formula & system & functional & remark & result \\
\hline
amorphous ternary oxide containing indium and gallium in a mole ratio of 1 to 2 & O atom (bonded to 2 In and 1 Ga at 1.82 to 2.24 Å), quenched structure 3, no defects & HSE06 on r2SCAN geometries & such values missed their lab check; a learned potential made the glass & electric quadrupole coupling constant C_Q of the O-17 nucleus 5.66 MHz \\
amorphous ternary oxide containing indium and zinc in a mole ratio of 1 to 2 & O atom (bonded to 3 In and 1 Zn at 1.94 to 2.28 Å), quenched structure 5, no defects & HSE06 on r2SCAN geometries & such values missed their lab check; a learned potential made the glass & electric quadrupole coupling constant C_Q of the O-17 nucleus -3.09 MHz \\
amorphous In-Zn oxide (In:Zn = 5:1) & O atom (bonded to 4 In and 1 Zn at 2.11 to 2.47 Å), defect-free, quenched sample 3 & HSE06 on r2SCAN geometries & such values missed their lab check; a learned potential made the glass & electric quadrupole coupling constant C_Q of the O-17 nucleus -2.75 MHz \\
amorphous ternary oxide containing indium and zinc in a mole ratio of 2 to 1 & O atom (bonded to 3 In and 1 Zn; 3.63 Å from the defect) at an O vacancy (charge +2; the missing O was bonded to 2 In and 2 Zn; nearest metals Zn at 2.1 Å, In at 2.4 Å, Zn at 2.5 Å, In at 2.7 Å and In at 3.2 Å) & DFT (r2SCAN) & such values missed their lab check; a learned potential made the glass & electric quadrupole coupling constant C_Q of the O-17 nucleus -1.81 MHz; EFG asymmetry parameter η 0.81 \\
amorphous In-Ga-Zn oxide (In:Ga:Zn = 1:1:4) & O atom (bonded to 1 Ga and 3 Zn at 1.84 to 2.09 Å), defect-free, quenched sample 6 & DFT (r2SCAN) & such values missed their lab check; a learned potential made the glass & electric quadrupole coupling constant C_Q of the O-17 nucleus -1.85 MHz; EFG asymmetry parameter η 0.71 \\
amorphous ternary oxide containing gallium and zinc in a mole ratio of 1 to 1 & O atom (bonded to 2 Ga and 2 Zn; 2.97 Å from the defect) at interstitial H (charge -1; as a hydroxyl; nearest metals Zn at 2.4 Å, Zn at 2.5 Å, Ga at 2.6 Å, Ga at 2.7 Å and Zn at 2.7 Å) & DFT (r2SCAN) & such values missed their lab check; a learned potential made the glass; metals trap two of the electrons; includes a lasting rearrangement of the glass & electric quadrupole coupling constant C_Q of the O-17 nucleus 2.66 MHz; EFG asymmetry parameter η 0.87 \\
amorphous In2O3 & O atom (bonded to 4 In; 3.71 Å from the defect) at an O vacancy holding one H (charge -1; as H on metal; the missing O was bonded to 3 In; nearest metals In at 1.7 Å, In at 1.9 Å, In at 2.2 Å, In at 3.3 Å and In at 3.7 Å) & DFT (r2SCAN) & such values missed their lab check; a learned potential made the glass; the structure isn't a minimum in HSE06; it may ionize in a larger cell; metals trap two of the electrons, and in HSE06 such forms are almost never as stable as charge +1 & electric quadrupole coupling constant C_Q of the O-17 nucleus 2.59 MHz; EFG asymmetry parameter η 0.28 \\
non-crystalline In–Ga–Zn oxide with [In]:[Ga]:[Zn] = 1:3:2 & O atom (bonded to 1 In, 1 Ga and 2 Zn; 2.81 Å from the defect) at an O vacancy holding one H (charge +1; as H on metal; the missing O was bonded to 2 Ga and 1 Zn; nearest metals Ga at 1.8 Å, Ga at 1.9 Å, Zn at 2.2 Å, Ga at 2.9 Å and Zn at 3.4 Å) & LAK on r2SCAN geometries & such values missed their lab check; a learned potential made the glass & electric quadrupole coupling constant C_Q of the O-17 nucleus 3.29 MHz \\
amorphous In-Ga oxide (In:Ga = 1:1) & O atom (bonded to 3 In at 2.03 to 2.12 Å), defect-free, quenched sample 5 & DFT (r2SCAN) & such values missed their lab check; a learned potential made the glass & electric quadrupole coupling constant C_Q of the O-17 nucleus 5.59 MHz; EFG asymmetry parameter η 0.34 \\
amorphous ternary oxide containing indium and gallium in a mole ratio of 1 to 5 & O atom (bonded to 3 Ga at 1.85 to 1.93 Å) (the lower in coupling of 2 such), quenched structure 3, no defects & HSE06 on r2SCAN geometries & such values missed their lab check; a learned potential made the glass & electric quadrupole coupling constant C_Q of the O-17 nucleus 6.42 MHz \\
non-crystalline In–Ga–Zn oxide with [In]:[Ga]:[Zn] = 2:1:3 & O atom (bonded to 1 In, 1 Ga and 2 Zn at 1.88 to 2.23 Å), quenched structure 4, no defects & HSE06 on r2SCAN geometries & such values missed their lab check; a learned potential made the glass & electric quadrupole coupling constant C_Q of the O-17 nucleus 2.93 MHz \\
amorphous ternary oxide containing indium and gallium in a mole ratio of 2 to 1 & O atom (bonded to 2 In and 1 Ga; 2.94 Å from the defect) at an O vacancy holding one H (charge +1; as H on metal; the missing O was bonded to 4 In; nearest metals In at 2.1 Å, In at 2.1 Å, In at 2.4 Å, In at 2.5 Å and Ga at 3.4 Å) & HSE06 on r2SCAN geometries & such values missed their lab check; a learned potential made the glass & electric quadrupole coupling constant C_Q of the O-17 nucleus 4.35 MHz \\
amorphous ternary oxide containing indium and zinc in a mole ratio of 1 to 3 & O atom (bonded to 1 In and 3 Zn; 3.50 Å from the defect) at an O vacancy holding two H (charge +2; as one H on metal and a hydroxyl; the missing O was bonded to 1 In and 3 Zn; nearest metals In at 1.9 Å, Zn at 2.2 Å, Zn at 2.2 Å, Zn at 2.3 Å and In at 3.3 Å) & LAK on r2SCAN geometries & such values missed their lab check; a learned potential made the glass & electric quadrupole coupling constant C_Q of the O-17 nucleus 1.94 MHz \\
non-crystalline In–Ga–Zn oxide with [In]:[Ga]:[Zn] = 5:1:6 & O atom (bonded to 1 In and 3 Zn; 3.60 Å from the defect) at interstitial H (charge -1; as a hydroxyl; nearest metals Zn at 2.3 Å, Zn at 2.4 Å, Zn at 2.5 Å, In at 2.5 Å and Zn at 2.8 Å) & LAK on r2SCAN geometries & such values missed their lab check; a learned potential made the glass; it may ionize in a larger cell; metals trap two of the electrons, and in HSE06 such forms are almost never as stable as charge +1 & electric quadrupole coupling constant C_Q of the O-17 nucleus 1.82 MHz \\
non-crystalline In–Ga–Zn oxide with [In]:[Ga]:[Zn] = 1:4:1 & O atom (bonded to 1 In, 1 Ga and 2 Zn; 3.69 Å from the defect) at interstitial H (charge -1; as H on metal; nearest metals Ga at 1.7 Å, Ga at 1.8 Å, Ga at 2.7 Å, Ga at 2.9 Å and Zn at 3.2 Å) & DFT (r2SCAN) & such values missed their lab check; a learned potential made the glass; usually not the lowest form at this charge & electric quadrupole coupling constant C_Q of the O-17 nucleus 3.04 MHz; EFG asymmetry parameter η 0.69 \\
non-crystalline In–Ga–Zn oxide with [In]:[Ga]:[Zn] = 1:3:6 & O atom (bonded to 4 Zn; 3.01 Å from the defect) at an O vacancy (charge +2; the missing O was bonded to 1 Ga and 2 Zn; nearest metals Zn at 2.3 Å, Zn at 2.4 Å, Ga at 2.5 Å, Zn at 2.9 Å and Ga at 3.0 Å) & DFT (r2SCAN) & such values missed their lab check; a learned potential made the glass & electric quadrupole coupling constant C_Q of the O-17 nucleus 2.10 MHz; EFG asymmetry parameter η 0.59 \\
amorphous ternary oxide containing gallium and zinc in a mole ratio of 2 to 1 & O atom (bonded to 2 Ga and 1 Zn; 3.86 Å from the defect) at interstitial H (charge -1; as H on metal; nearest metals Zn at 1.7 Å, Ga at 1.7 Å, Ga at 2.8 Å, Ga at 3.0 Å and Ga at 3.4 Å) & HSE06 on r2SCAN geometries & such values missed their lab check; a learned potential made the glass; usually not the lowest form at this charge & electric quadrupole coupling constant C_Q of the O-17 nucleus 6.73 MHz \\
non-crystalline In–Ga–Zn oxide with [In]:[Ga]:[Zn] = 1:1:2 & O atom (bonded to 2 Ga and 2 Zn; to 2 Ga and 1 Zn without the defect; 3.83 Å from the defect) at an O vacancy with one H 2.2 Å away (charge -1; as H on metal; the missing O was bonded to 2 Ga and 1 Zn; the metals nearest to the vacant site are Ga at 1.6 Å, Zn at 1.7 Å, Ga at 2.7 Å, Zn at 3.1 Å and Zn at 3.2 Å) & LAK on r2SCAN geometries & such values missed their lab check; a learned potential made the glass; metals trap two of the electrons, and in HSE06 such forms are almost never as stable as charge +1; includes a lasting rearrangement of the glass & electric quadrupole coupling constant C_Q of the O-17 nucleus -2.56 MHz \\
amorphous InGaZnO4 & O atom (bonded to 2 In, 1 Ga and 1 Zn; 3.05 Å from the defect) at an O vacancy holding one H (charge -1; as H on metal; the missing O was bonded to 2 Ga and 1 Zn; nearest metals Ga at 1.5 Å, Ga at 1.5 Å, Zn at 2.0 Å, Zn at 3.8 Å and In at 3.8 Å) & HSE06 on r2SCAN geometries & such values missed their lab check; a learned potential made the glass; metals trap two of the electrons, and in HSE06 such forms are almost never as stable as charge +1 & electric quadrupole coupling constant C_Q of the O-17 nucleus 2.70 MHz \\
amorphous ternary oxide containing gallium and zinc in a mole ratio of 1 to 5 & O atom (of a hydroxyl; neighbours Ga at 1.93 Å (which has 4 O), Zn at 2.13 Å (4 O), Zn at 2.19 Å (4 O); H at 0.993 Å; 0.99 Å from the defect) at interstitial H (charge +1; as a hydroxyl; nearest metals Zn at 2.4 Å, Ga at 2.5 Å, Zn at 2.6 Å, Ga at 2.6 Å and Zn at 2.8 Å) & LAK on r2SCAN geometries & such values missed their lab check; a learned potential made the glass & electric quadrupole coupling constant C_Q of the O-17 nucleus -4.72 MHz; EFG asymmetry parameter η 0.55 \\
non-crystalline In–Ga–Zn oxide with [In]:[Ga]:[Zn] = 1:2:1 & O atom (bonded to 2 In and 1 Ga at 1.80 to 2.11 Å), quenched structure 7, no defects & DFT (r2SCAN) & such values missed their lab check; a learned potential made the glass & electric quadrupole coupling constant C_Q of the O-17 nucleus 5.23 MHz; EFG asymmetry parameter η 0.14 \\
amorphous Ga2O3 & O atom (bonded to 3 Ga at 1.79 to 1.92 Å), quenched structure 5, no defects & HSE06 on r2SCAN geometries & such values missed their lab check; a learned potential made the glass & electric quadrupole coupling constant C_Q of the O-17 nucleus 4.69 MHz \\
amorphous ternary oxide containing indium and zinc in a mole ratio of 1 to 1 & O atom (bonded to 3 In and 1 Zn at 2.09 to 2.21 Å), quenched structure 7, no defects & DFT (r2SCAN) & such values missed their lab check; a learned potential made the glass & electric quadrupole coupling constant C_Q of the O-17 nucleus -2.83 MHz; EFG asymmetry parameter η 0.26 \\
non-crystalline In–Ga–Zn oxide with [In]:[Ga]:[Zn] = 2:1:1 & O atom (bonded to 1 In, 1 Ga and 2 Zn; to 1 In, 1 Ga and 1 Zn without the defect; 2.65 Å from the defect) at an O vacancy with one H 2.2 Å away (charge -1; as H on metal; the missing O was bonded to 1 In and 2 Ga; the metals nearest to the vacant site are Ga at 1.0 Å, Ga at 1.8 Å, In at 2.7 Å, In at 3.0 Å and Zn at 3.4 Å) & DFT (r2SCAN) & such values missed their lab check; a learned potential made the glass; metals trap two of the electrons, and in HSE06 such forms are almost never as stable as charge +1 & electric quadrupole coupling constant C_Q of the O-17 nucleus 2.66 MHz; EFG asymmetry parameter η 0.33 \\